formula, symmetry, method, cell volume per atom [Å3/atom]
LuAl2Ga6, P6/mmm, r²SCAN-L, 17.9